First-principles data

## Ir-Ni compound IrNi5 in C2/m
MS-PBEl results
near-Fermi-level density of states (DOS, window half-width ≈ 0.2 eV): 1.234 states/eV per atom
near-EF spin polarization: -47.97 %
largest local spin magnetic moment μ_spin: 0.825 μ_B

## Mg2CdGeS4 in Cm, biaxially strained by +2% in the (001) plane
vdW-DF-C09 results
remark: doubtful: the gap is so narrow that the bands may be crossed or inverted
calculated electronic band gap: 0.08 eV

## LaSc3O6 in R-3
HSE06 results
calculated electronic band gap: 5.61 eV

## In7As3Bi4 in R3m
PBEsol results
E_form: -0.01 eV atom⁻¹

## Ti-Mo-Co-Al compound Ti3MoCoAl5 in P4mm
PBEsol results
E_form: -0.38 eV atom⁻¹

## cesium iridium bromide Cs2IrBr5 in P4/mmm
PBEsol results
remark: doubtful
largest local spin magnetic moment μ_spin: 0.001 μ_B

## La2Ni4GaAl3 in P-4m2
PBEsol results
E_form: -0.52 eV atom⁻¹

## Sc2H2FBr3 in P3m1
HSE06+BSE results
ground-state direct-exciton binding energy: 0.715 eV
energy of the first bright exciton: 3.373 eV
n(589 nm) with excitonic effects: 2.432

## SiGe3N4O2 in P1, +4.5% biaxial strain in the (001) plane
r²SCAN results
calculated lowest direct bandgap: 3.144 eV

## lanthanum scandium indium oxide La2ScInO6 in P2_1/c, under 9 GPa pressure
r²SCAN results
remark: doubtful
electron effective mass: 1.97 m₀

## YLuSc2O6 in P-3m1
PBEsol results
electron effective mass: 0.88 m₀

## Sc-Ni-Zn compound ScNi4Zn in F-43m, biaxially strained by -0.75% in the (001) plane
HISS results
near-Fermi-level density of states (DOS, window half-width ≈ 0.2 eV): 0.363 states/eV per atom
ΔE vs. the undeformed cell: 1.037 meV atom⁻¹
average of the two in-plane principal stresses (tension taken as positive): -1.802 GPa

## Co-Ag-Cu compound Co3Ag3Cu in Cm
PBEsol results
E_form: 0.34 eV atom⁻¹

## CuAgPO3 in Pc
r²SCAN results
reciprocal of the direction-averaged inverse hole effective mass: 2.102 m₀
Hill shear modulus: 17.34 GPa
aggregate Young's modulus Y (VRH): 44.27 GPa
VRH Poisson's ratio: 0.276
polycrystalline P-wave velocity: 3.472 km/s

## Zr-Mn-Cu compound Zr2MnCu in Immm, +3% (001) biaxial strain, out-of-plane dimension fixed
r²SCAN results
near-Fermi-level density of states (DOS, window half-width ≈ 0.4 eV): 0.835 states/eV per atom
ΔE vs. the undeformed cell: 27.33 meV atom⁻¹
average of the two in-plane principal stresses (tension taken as positive): 8.402 GPa

## In5AlP5As in P3m1
evGW0@PBEsol results
calculated lowest direct bandgap: 1.085 eV

## Sc4AsSb2Bi in P2/m
HSE06 results
remark: doubtful: it includes the strain energy of another functional's geometry
E_form: -1.15 eV atom⁻¹

## zirconium niobium chromium nitride Zr2Nb3CrN6 in P3m1, nonmagnetic calculation
WC results
near-Fermi-level density of states (DOS, window half-width ≈ 0.4 eV): 0.487 states/eV per atom

## calcium platinum arsenide CaPt2As in I-42d
HSE06 results
mean atomic volume: 25.3 Å³/atom

## ordered PbS0.625Se0.375 in C2/m, C2/m chemical order, 46% hetero-pairs
r²SCAN results
total energy minus that of the Cm configuration in which 42% of pairs are unlike: -0.890 meV atom⁻¹

## PdPb in Cmcm
r²SCAN results
density ρ: 11.78 g/cm^3
nearest-neighbor distance averaged over all atoms: 2.812 angstrom
lattice constant a: 4.281 angstrom
b-axis length: 7.411 angstrom
cell parameter along the c axis: 5.573 angstrom
average nearest-neighbor distance at the 6-coordinate Pb site: 2.837 angstrom

## C6H4O4 in P2_1/c
HSE06+D3 results
average nearest-neighbor distance at the 2-coordinate O site: 1.381 angstrom

## lead zinc selenide PbZnSe2 in Pmmn
sX-LDA results
mean atomic volume: 26.5 Å³/atom

## MgV3N in Pm-3m
PET-OMat-S (machine-learned potential) results
E_form: -0.38 eV atom⁻¹

## tetragonal triuranium silicide, biaxially strained by +1.6% in the (100) plane
HSE06 results
calculated electronic band gap: 0.00 eV
measured: unstrained U3Si (I4/mcm): band gap 0 eV (metallic, no gap)

## A15 V3Au, biaxially strained by +0.75% in the (111) plane
MS-PBEl results
near-Fermi-level density of states (DOS, window half-width ≈ 0.2 eV): 1.573 states/eV per atom
ΔE vs. the undeformed cell: -0.802 meV atom⁻¹
average of the two in-plane principal stresses (tension taken as positive): 0.533 GPa

## Al5N3As2 in I4/mmm
PBEsol results
remark: without LO-TO splitting
ω_max(Γ): 738 cm⁻¹

## cadmium tin arsenide (CdSnAs2) in Cm
HSEsol results
calculated electronic band gap: 0.00 eV
measured: CdSnAs2 (chalcopyrite, I-42d): band gap 0.26 eV (298 K)

## CuBiO2 in P21/m
PBEsol results
minimum first-shell distance around Bi: 2.185 angstrom
longest center-to-vertex distance in the Bi coordination polyhedron: 2.662 angstrom

## Ca2LaScCu2Se6 in Pm
revPBE0 results
calculated lowest direct bandgap: 2.099 eV

## Rb2Pt3S4 in Fmmm, -3% biaxial strain in the (001) plane, other dimensions held
PBEsol results
calculated lowest direct bandgap: 1.343 eV

## V-W compound V3W5 in Im-3m
MACE-MPA-0 (machine-learned potential) results
mean atomic volume: 15.1 Å³/atom